Calculated properties

When ScAgPtZn (space group F-43m, no. 216) is calculated with DFT (PBEsol), the elastic modulus C<sub>44</sub> is 56.57 GPa, the direction-averaged ω<sub>p</sub> is 5.986 eV, the direction-averaged ρλ is 9.411 10⁻¹⁶ Ω m² and the isotropic Poisson ratio (VRH) is 0.399. When ZnV4GaC2 (space group P-6m2) is calculated with PET-OMAD-S (machine-learned potential), the elastic modulus C<sub>44</sub> is 114.4 GPa, the isotropic Poisson ratio (VRH) is 0.242, the polycrystalline P-wave velocity is 6.761 km s⁻¹, the v<sub>t</sub> (polycrystal) is 3.942 km s⁻¹ and the Debye characteristic temperature from elastic data is 576.1 K. When Mn2Sn (space group I4/mmm) is calculated with DFT (r2SCAN) (remark: doubtful), the elastic modulus C<sub>44</sub> is 69.61 GPa and the isotropic Poisson ratio (VRH) is 0.348. We ran PET-OMat-S (machine-learned potential) on AlGeP (space group P3m1) and found that its elastic modulus C<sub>44</sub> is 41.34 GPa, its isotropic Poisson ratio (VRH) is 0.236, its empirically predicted hardness H<sub>V</sub> is 6.984 GPa, its polycrystalline P-wave velocity is 6.364 km s⁻¹, its v<sub>t</sub> (polycrystal) is 3.740 km s⁻¹ and its Debye characteristic temperature from elastic data is 441.4 K. We ran Hartree-Fock on Cs<sub>3</sub>InCl<sub>6</sub> (space group R-3, no. 148) and found that its elastic modulus C<sub>44</sub> is 3.06 GPa, its ω<sub>max</sub>(Γ) of the simulation cell is 277.4 cm-1, its isotropic Poisson ratio (VRH) is 0.383, its polycrystalline P-wave velocity is 2.317 km s⁻¹, its v<sub>t</sub> (polycrystal) is 1.011 km s⁻¹ and its Debye characteristic temperature from elastic data is 97.97 K. We ran PET-MAD-S 1.6 (machine-learned potential) on Ag<sub>2</sub>CdGeTe<sub>4</sub> (space group I-4, no. 82) and found that its elastic modulus C<sub>44</sub> is 18.19 GPa, its isotropic Poisson ratio (VRH) is 0.363, its polycrystalline P-wave velocity is 3.193 km s⁻¹, its v<sub>t</sub> (polycrystal) is 1.479 km s⁻¹ and its Debye characteristic temperature from elastic data is 155.6 K. We ran hybrid DFT (HSE06) on MnMo<sub>4</sub> (space group R-3m, no. 166) (remark: not the ground state; doubtful) and found that its elastic modulus C<sub>44</sub> is 93.34 GPa, its isotropic Poisson ratio (VRH) is 0.331, its polycrystalline P-wave velocity is 5.864 km s⁻¹, its v<sub>t</sub> (polycrystal) is 2.951 km s⁻¹ and its Debye characteristic temperature from elastic data is 396.1 K. When Y2CuSn (space group P4/mmm) is calculated with PET-OMAD-S (machine-learned potential), the elastic modulus C<sub>44</sub> is 45.61 GPa, the isotropic Poisson ratio (VRH) is 0.307, the polycrystalline P-wave velocity is 4.051 km s⁻¹, the v<sub>t</sub> (polycrystal) is 2.139 km s⁻¹ and the Debye characteristic temperature from elastic data is 250.0 K. We ran MACE-MPA-0 (machine-learned potential) on W<sub>2</sub>Si<sub>3</sub>C<sub>5</sub> (space group P3m1, no. 156) and found that its elastic modulus C<sub>44</sub> is 85.50 GPa, its isotropic Poisson ratio (VRH) is 0.269, its polycrystalline P-wave velocity is 6.588 km s⁻¹, its v<sub>t</sub> (polycrystal) is 3.703 km s⁻¹ and its Debye characteristic temperature from elastic data is 545.4 K. When ordered Mg<sub>0.75</sub>Zn<sub>0.25</sub>S<sub>0.75</sub>Te<sub>0.25</sub> (space group R3m, no. 160) is calculated with PET-MAD-S 1.6 (machine-learned potential), the elastic modulus C<sub>44</sub> is 19.28 GPa, the isotropic Poisson ratio (VRH) is 0.320, the polycrystalline P-wave velocity is 5.223 km s⁻¹, the v<sub>t</sub> (polycrystal) is 2.689 km s⁻¹ and the Debye characteristic temperature from elastic data is 309.7 K. When PbZnSSe (space group P3m1) is calculated with PET-OMAD-S (machine-learned potential), the elastic modulus C<sub>44</sub> is 24.43 GPa, the isotropic Poisson ratio (VRH) is 0.305, the polycrystalline P-wave velocity is 3.521 km s⁻¹, the v<sub>t</sub> (polycrystal) is 1.865 km s⁻¹ and the Debye characteristic temperature from elastic data is 213.0 K. When SrMgO<sub>2</sub> (space group P4/mmm, no. 123) is calculated with rigid-ion Morse (force field), the elastic modulus C<sub>44</sub> is 43.10 GPa, the isotropic Poisson ratio (VRH) is 0.259, the polycrystalline P-wave velocity is 6.285 km s⁻¹, the v<sub>t</sub> (polycrystal) is 3.586 km s⁻¹ and the Debye characteristic temperature from elastic data is 492.5 K. We ran PET-OMat-S (machine-learned potential) on ZrTiNSe (space group R3m, no. 160) and found that its elastic modulus C<sub>44</sub> is 100.0 GPa, its isotropic Poisson ratio (VRH) is 0.259, its polycrystalline P-wave velocity is 6.379 km s⁻¹, its v<sub>t</sub> (polycrystal) is 3.640 km s⁻¹ and its Debye characteristic temperature from elastic data is 491.8 K. When RhNiSi<sub>4</sub> (space group R-3m, no. 166) is calculated with PET-OMat-S (machine-learned potential), the elastic modulus C<sub>44</sub> is 34.22 GPa, the isotropic Poisson ratio (VRH) is 0.410, the polycrystalline P-wave velocity is 6.016 km s⁻¹, the v<sub>t</sub> (polycrystal) is 2.354 km s⁻¹ and the Debye characteristic temperature from elastic data is 327.2 K. We ran MACE-MPA-0 (machine-learned potential) on W<sub>2</sub>IrPt (space group I4/mmm, no. 139) and found that its elastic modulus C<sub>44</sub> is 207.6 GPa, its isotropic Poisson ratio (VRH) is 0.268, its polycrystalline P-wave velocity is 5.382 km s⁻¹, its v<sub>t</sub> (polycrystal) is 3.032 km s⁻¹ and its Debye characteristic temperature from elastic data is 405.1 K. We ran SevenNet-l3i5 (machine-learned potential) on Sr<sub>2</sub>Cu<sub>3</sub>Ge (space group R-3m, no. 166) and found that its elastic modulus C<sub>44</sub> is 16.23 GPa, its isotropic Poisson ratio (VRH) is 0.325, its polycrystalline P-wave velocity is 3.537 km s⁻¹, its v<sub>t</sub> (polycrystal) is 1.802 km s⁻¹ and its Debye characteristic temperature from elastic data is 221.2 K.